DFT results

LAK on r2SCAN geometries predicts that an In atom (neighbours O at 2.02, 2.04, 2.08 and 2.12 Å; nearest metal In at 3.31 Å; 2.71 Å from the defect) at an O vacancy (charge +1; the missing O was bonded to 2 In, 1 Ga and 1 Zn; nearest metals Zn at 1.9 Å, Ga at 2.0 Å, In at 2.5 Å, In at 2.7 Å and Ga at 3.2 Å) in a-In–Ga–Zn–O with cation ratio In:Ga:Zn = 4:1:1 (remark: not checked against measurements; a learned potential made the glass; the structure isn't a minimum in HSE06; the isotropic part lacks core polarization; this form is never the stable one in HSE06) has an isotropic ¹¹⁵In hyperfine coupling of -31.6 MHz, a principal ¹¹⁵In hyperfine value (smallest in size) of -30.4 MHz, a principal ¹¹⁵In hyperfine value (middle in size) of -30.8 MHz and a principal ¹¹⁵In hyperfine value (largest in size) of -33.5 MHz.
LAK on r2SCAN geometries gives the metal with the most spin at an O vacancy (charge +1) in amorphous oxide of In and Ga in the atomic ratio 2:1 (remark: not checked against measurements; a learned potential made the glass; the isotropic part lacks core polarization; such forms are almost never the stable ones; most sites may ionize in a larger cell; some sites aren't minima in HSE06) an isotropic ¹¹⁵In hyperfine coupling (mean over 10 sites where that is In) of 2454 MHz, an isotropic ¹¹⁵In hyperfine coupling (lowest of 10 sites where that is In) of 1427 MHz, an isotropic ¹¹⁵In hyperfine coupling (highest of 10 sites where that is In) of 4243 MHz, a scatter (1σ) of the isotropic ¹¹⁵In hyperfine coupling (over 10 sites where that is In) of 941 MHz, an isotropic ¹¹⁵In hyperfine coupling (mean over the 6 sites where it's bonded to 4 O) of 2568 MHz and an isotropic ¹¹⁵In hyperfine coupling (mean over the 3 sites where it's bonded to 5 O) of 2060 MHz.
HSE06 on r2SCAN geometries predicts that an In atom (neighbours O at 2.11, 2.14, 2.16, 2.26, 2.27 and 2.35 Å; nearest metal Zn at 3.00 Å; 5.82 Å from the defect) at an O vacancy holding one H (charge 0; as H on metal; the missing O was bonded to 1 Ga and 2 Zn; nearest metals Zn at 1.6 Å, Zn at 1.8 Å, Ga at 2.2 Å, Zn at 3.3 Å and Ga at 3.3 Å) in amorphous InGaZnO4 of low density (5.53 g/cm³) (remark: not checked against measurements; a learned potential made the glass; this method's Ga and In couplings were 30 to 70% too small in two measured radicals; the isotropic part lacks core polarization; this form is never the stable one in HSE06) has an isotropic ¹¹⁵In hyperfine coupling of 40.4 MHz, a principal ¹¹⁵In hyperfine value (smallest in size) of 38.7 MHz, a principal ¹¹⁵In hyperfine value (middle in size) of 38.8 MHz and a principal ¹¹⁵In hyperfine value (largest in size) of 43.8 MHz.
r2SCAN gives an In atom (neighbours O at 2.06, 2.10, 2.12, 2.18 and 2.23 Å; nearest metal Zn at 3.11 Å; 2.41 Å from the defect) at an O vacancy holding one H (charge 0; as H on metal; the missing O was bonded to 1 In and 3 Zn; nearest metals Zn at 2.0 Å, Zn at 2.3 Å, Zn at 2.3 Å, In at 2.4 Å and Zn at 2.7 Å) in amorphous oxide of In and Zn in the atomic ratio 1:2 (remark: not checked against measurements; a learned potential made the glass; it may ionize in a larger cell; this method's Ga and In couplings were 30 to 70% too small in two measured radicals; the isotropic part lacks core polarization; this form is never the stable one in HSE06) an isotropic ¹¹⁵In hyperfine coupling of 28.7 MHz, a principal ¹¹⁵In hyperfine value (smallest in size) of 24.5 MHz, a principal ¹¹⁵In hyperfine value (middle in size) of 25.9 MHz and a principal ¹¹⁵In hyperfine value (largest in size) of 35.6 MHz.
LAK on r2SCAN geometries predicts that the metal with the most spin at an O vacancy holding one H (charge 0; with one electron trapped on metals) in a-In–Ga–Zn–O with cation ratio In:Ga:Zn = 2:1:2 (remark: not checked against measurements; a learned potential made the glass; the isotropic part lacks core polarization; such forms are almost never the stable ones; some sites may ionize in a larger cell; some sites have a separate and much higher structure than the next lower charge's) has an isotropic ¹¹⁵In hyperfine coupling (mean over 8 sites where that is In) of 4522 MHz, an isotropic ¹¹⁵In hyperfine coupling (lowest of 8 sites where that is In) of 1855 MHz, an isotropic ¹¹⁵In hyperfine coupling (highest of 8 sites where that is In) of 6950 MHz, a scatter (1σ) of the isotropic ¹¹⁵In hyperfine coupling (over 8 sites where that is In) of 1984 MHz, an isotropic ¹¹⁵In hyperfine coupling (mean over the 3 sites where it's bonded to 3 O) of 5518 MHz and an isotropic ¹¹⁵In hyperfine coupling (mean over the 5 sites where it's bonded to 4 O) of 3924 MHz.
LAK on r2SCAN geometries gives the metal with the most spin at an O vacancy holding one H (charge 0; with one electron trapped on metals) in amorphous oxide of In and Zn in the atomic ratio 2:1 (remark: not checked against measurements; a learned potential made the glass; the isotropic part lacks core polarization; such forms are almost never the stable ones; most sites may ionize in a larger cell; some sites aren't minima in HSE06; some sites ionize in HSE06; some sites have a separate and much higher structure than the next lower charge's) an isotropic ¹¹⁵In hyperfine coupling (mean over 11 sites where that is In) of 2815 MHz, an isotropic ¹¹⁵In hyperfine coupling (lowest of 11 sites where that is In) of 935 MHz, an isotropic ¹¹⁵In hyperfine coupling (highest of 11 sites where that is In) of 5118 MHz, a scatter (1σ) of the isotropic ¹¹⁵In hyperfine coupling (over 11 sites where that is In) of 1362 MHz, an isotropic ¹¹⁵In hyperfine coupling (mean over the 3 sites where it's bonded to 3 O) of 2830 MHz and an isotropic ¹¹⁵In hyperfine coupling (mean over the 6 sites where it's bonded to 4 O) of 2726 MHz.
LAK on r2SCAN geometries gives an In atom (neighbours O at 2.06, 2.16, 2.21, 2.29, 2.35, 2.40 and 2.48 Å; nearest metal Zn at 2.88 Å; 4.09 Å from the defect) at an O vacancy holding one H (charge 0; as H on metal; the missing O was bonded to 4 In; nearest metals In at 2.1 Å, In at 2.1 Å, In at 2.1 Å, In at 2.6 Å and In at 2.9 Å) in a-In–Ga–Zn–O with cation ratio In:Ga:Zn = 3:2:1 (remark: not checked against measurements; a learned potential made the glass; it may ionize in a larger cell; the isotropic part lacks core polarization; this form is never the stable one in HSE06) an isotropic ¹¹⁵In hyperfine coupling of 114 MHz, a principal ¹¹⁵In hyperfine value (smallest in size) of 111 MHz, a principal ¹¹⁵In hyperfine value (middle in size) of 111 MHz and a principal ¹¹⁵In hyperfine value (largest in size) of 120 MHz.
HSE06 on r2SCAN geometries predicts that an In atom (neighbours O at 2.06, 2.13 and 2.19 Å; nearest metal Ga at 3.12 Å; 2.06 Å from the defect) with the most spin in its sphere at an O vacancy (charge +1; the missing O was bonded to 1 In and 2 Ga; nearest metals In at 2.1 Å, Ga at 2.2 Å, Ga at 2.4 Å, Ga at 2.8 Å and Ga at 2.8 Å) in amorphous oxide of In and Ga in the atomic ratio 1:5 (remark: not checked against measurements; a learned potential made the glass; this method's Ga and In couplings were 30 to 70% too small in two measured radicals; the isotropic part lacks core polarization; this form is never the stable one in HSE06) has an isotropic ¹¹⁵In hyperfine coupling of 6966 MHz, a principal ¹¹⁵In hyperfine value (smallest in size) of 6880 MHz, a principal ¹¹⁵In hyperfine value (middle in size) of 6880 MHz and a principal ¹¹⁵In hyperfine value (largest in size) of 7138 MHz.
r2SCAN predicts that an In atom (neighbours O at 2.09, 2.10, 2.15, 2.16, 2.26 and 2.39 Å; nearest metal In at 3.06 Å; 4.87 Å from the defect) at an O vacancy with one H 2.4 Å away (charge 0; as H on metal; the missing O was bonded to 2 In and 1 Ga; the metals nearest to the vacant site are Ga at 1.7 Å, In at 2.0 Å, In at 2.6 Å, In at 3.1 Å and Ga at 3.5 Å) in amorphous oxide of In and Ga in the atomic ratio 1:2 (remark: not checked against measurements; a learned potential made the glass; this method's Ga and In couplings were 30 to 70% too small in two measured radicals; the isotropic part lacks core polarization; this form is never the stable one in HSE06) has an isotropic ¹¹⁵In hyperfine coupling of 142 MHz, a principal ¹¹⁵In hyperfine value (smallest in size) of 139 MHz, a principal ¹¹⁵In hyperfine value (middle in size) of 139 MHz and a principal ¹¹⁵In hyperfine value (largest in size) of 147 MHz.
HSE06 on r2SCAN geometries predicts that an In atom (neighbours O at 2.10, 2.13, 2.14, 2.15 and 2.25 Å; nearest metal In at 3.17 Å; 7.23 Å from the defect) at an O vacancy holding one H (charge 0; as H on metal; the missing O was bonded to 2 In and 1 Ga; nearest metals Ga at 2.0 Å, In at 2.0 Å, In at 2.1 Å, In at 3.7 Å and Ga at 3.7 Å) in amorphous In-Ga oxide (In:Ga = 1:1) (remark: not checked against measurements; a learned potential made the glass; it may ionize in a larger cell; this method's Ga and In couplings were 30 to 70% too small in two measured radicals; the isotropic part lacks core polarization; this form is never the stable one in HSE06) has an isotropic ¹¹⁵In hyperfine coupling of 77.0 MHz, a principal ¹¹⁵In hyperfine value (smallest in size) of 77.0 MHz, a principal ¹¹⁵In hyperfine value (middle in size) of 77.0 MHz and a principal ¹¹⁵In hyperfine value (largest in size) of 78.0 MHz.
HSE06 on r2SCAN geometries gives an In atom (neighbours O at 2.06, 2.14, 2.26, 2.27, 2.32 and 2.40 Å; nearest metal In at 3.19 Å; 5.8 Å from the defect) at an O vacancy holding one H (charge 0; as H on metal; the missing O was bonded to 4 In; nearest metals In at 2.4 Å, In at 2.5 Å, In at 2.5 Å, In at 2.5 Å and In at 2.6 Å) in amorphous In2O3 (remark: not checked against measurements; a learned potential made the glass; it may ionize in a larger cell; this method's Ga and In couplings were 30 to 70% too small in two measured radicals; the isotropic part lacks core polarization; this form is never the stable one in HSE06) an isotropic ¹¹⁵In hyperfine coupling of 85.0 MHz, a principal ¹¹⁵In hyperfine value (smallest in size) of 82.0 MHz, a principal ¹¹⁵In hyperfine value (middle in size) of 83.0 MHz and a principal ¹¹⁵In hyperfine value (largest in size) of 88.0 MHz.
r2SCAN gives an In atom (neighbours O at 2.12, 2.13, 2.18, 2.25, 2.35 and 2.46 Å; nearest metal Zn at 3.00 Å; 5.98 Å from the defect) at an O vacancy holding one H (charge 0; as H on metal; the missing O was bonded to 2 In and 1 Zn; nearest metals Zn at 1.9 Å, In at 2.1 Å, In at 2.9 Å, In at 3.2 Å and In at 3.4 Å) in amorphous oxide of In and Zn in the atomic ratio 1:1 (remark: not checked against measurements; a learned potential made the glass; it may ionize in a larger cell; this method's Ga and In couplings were 30 to 70% too small in two measured radicals; the isotropic part lacks core polarization; this form is never the stable one in HSE06) an isotropic ¹¹⁵In hyperfine coupling of 101 MHz, a principal ¹¹⁵In hyperfine value (smallest in size) of 100 MHz, a principal ¹¹⁵In hyperfine value (middle in size) of 101 MHz and a principal ¹¹⁵In hyperfine value (largest in size) of 101 MHz.
LAK on r2SCAN geometries gives an In atom (neighbours O at 2.13, 2.20, 2.23 and 2.27 Å; H at 1.79 Å; nearest metal Ga at 2.97 Å; 1.79 Å from the defect) at an O vacancy with one H 2.7 Å away (charge 0; as H on metal; the missing O was bonded to 1 In, 1 Ga and 2 Zn; the metals nearest to the vacant site are Ga at 1.7 Å, In at 2.0 Å, Zn at 2.8 Å, Zn at 3.0 Å and Zn at 3.0 Å) in a-In–Ga–Zn–O with cation ratio In:Ga:Zn = 3:1:2 (remark: not checked against measurements; a learned potential made the glass; it may ionize in a larger cell; the isotropic part lacks core polarization; this form is never the stable one in HSE06) an isotropic ¹¹⁵In hyperfine coupling of 421 MHz, a principal ¹¹⁵In hyperfine value (smallest in size) of 353 MHz, a principal ¹¹⁵In hyperfine value (middle in size) of 358 MHz and a principal ¹¹⁵In hyperfine value (largest in size) of 551 MHz.
r2SCAN predicts that an In atom (neighbours O at 2.05, 2.20 and 2.20 Å; nearest metal Zn at 2.90 Å; 2.78 Å from the defect) with the most spin in its sphere at an O vacancy holding one H (charge 0; as H on metal; the missing O was bonded to 3 In and 1 Ga; nearest metals Ga at 1.8 Å, In at 2.3 Å, In at 2.5 Å, In at 2.8 Å and In at 3.5 Å) in a-In–Ga–Zn–O with cation ratio In:Ga:Zn = 10:1:1 (remark: not checked against measurements; a learned potential made the glass; it may ionize in a larger cell; this method's Ga and In couplings were 30 to 70% too small in two measured radicals; the isotropic part lacks core polarization; this form is never the stable one in HSE06) has an isotropic ¹¹⁵In hyperfine coupling of 6703 MHz, a principal ¹¹⁵In hyperfine value (smallest in size) of 6612 MHz, a principal ¹¹⁵In hyperfine value (middle in size) of 6613 MHz and a principal ¹¹⁵In hyperfine value (largest in size) of 6884 MHz.
r2SCAN gives an In atom (neighbours O at 2.18, 2.19, 2.19, 2.22, 2.23 and 2.23 Å; nearest metal Ga at 3.12 Å; 3.92 Å from the defect) at an O vacancy with one H 3.8 Å away (charge 0; as H on metal; the missing O was bonded to 1 In and 2 Ga; the metals nearest to the vacant site are In at 1.5 Å, Ga at 1.8 Å, Zn at 2.3 Å, Ga at 2.8 Å and Zn at 3.7 Å) in a-In–Ga–Zn–O with cation ratio In:Ga:Zn = 1:2:1 (remark: not checked against measurements; a learned potential made the glass; this method's Ga and In couplings were 30 to 70% too small in two measured radicals; the isotropic part lacks core polarization; this form is never the stable one in HSE06) an isotropic ¹¹⁵In hyperfine coupling of -30.5 MHz, a principal ¹¹⁵In hyperfine value (smallest in size) of -30.2 MHz, a principal ¹¹⁵In hyperfine value (middle in size) of -30.5 MHz and a principal ¹¹⁵In hyperfine value (largest in size) of -31.0 MHz.
r2SCAN predicts that an In atom (neighbours O at 2.13, 2.13, 2.14, 2.15 and 2.22 Å; nearest metal Ga at 3.10 Å; 2.49 Å from the defect) at an O vacancy with one H 4.0 Å away (charge 0; as H on metal; the missing O was bonded to 4 Zn; the metals nearest to the vacant site are Zn at 1.7 Å, Zn at 1.9 Å, Zn at 2.0 Å, In at 2.5 Å and Zn at 3.2 Å) in a-In–Ga–Zn–O with cation ratio In:Ga:Zn = 5:1:6 (remark: not checked against measurements; a learned potential made the glass; it may ionize in a larger cell; this method's Ga and In couplings were 30 to 70% too small in two measured radicals; the isotropic part lacks core polarization; this form is never the stable one in HSE06) has an isotropic ¹¹⁵In hyperfine coupling of 148 MHz, a principal ¹¹⁵In hyperfine value (smallest in size) of 143 MHz, a principal ¹¹⁵In hyperfine value (middle in size) of 144 MHz and a principal ¹¹⁵In hyperfine value (largest in size) of 157 MHz.